| Compound | Case | Method | Remark | Atoms-in-molecules (AIM) charge on N in the ground state [e] | net Bader charge of the core-ionized nitrogen atom, core-hole charge included [e] | Increase in the adsorbate's Bader electron population with the core hole (an overestimate of the charge transfer) |
|---|---|---|---|---|---|---|
| adsorbate-free cubic-phase TaN(100) with structural distortion | N atom (bonded to 2 C and Zr, and to Ta of the surface; N-C 1.47 Å, N-Zr 2.40 Å, N-surface Ta 2.31 Å; one of 2 alike) of intact adsorbed ZrCp(NMe2)3, at a coverage of 0.65/nm² | r2SCAN on r2SCAN+rVV10 geometries | the thin slab distorts; the surface is metastable, as it has a lower form | -1.26 | -1.20 | 0.66 |